First-principles data

YInSc8Ga2N12 [C2/m, no. 12] | HSEsol (remark: doubtful: it includes the strain energy of another functional's geometry) | ΔH_mix relative to YSc4GaN6 (Cmmm) and InSc4GaN6 (Cmmm) -8.881 meV/atom